LAK on r2SCAN geometries predicts that a Ga atom (bonded to 4 O at 1.82 to 1.91 Å) in low-density amorphous InGaZnO4 (5.24 g/cm³) (defect-free, melt-quenched sample 2) (remark: such values missed their lab check; a learned potential made the glass) has a quadrupole coupling C_Q of ⁷¹Ga of 16.3 MHz.

HSE06 on r2SCAN geometries predicts that a Ga atom (bonded to 4 O at 1.83 to 1.87 Å) (the highest in coupling of 3 such) in amorphous Ga2O3 (defect-free, quenched sample 4) (remark: such values missed their lab check; a learned potential made the glass) has a quadrupole coupling C_Q of ⁷¹Ga of 31.9 MHz.